Computed values

Calculations on non-crystalline silver-germanium-tellurium (19 at.% Ag, 43 at.% Ge and 38 at.% Te) with r2SCAN with HSE06's shift (remark: a learned potential made the glass) yield a refractive index at 1550 nm of 5.062.
With r2SCAN, we obtain for a-Si0.66B0.34O0.563N0.845 (remark: a learned potential made the glass) a static relative permittivity εr of 5.97.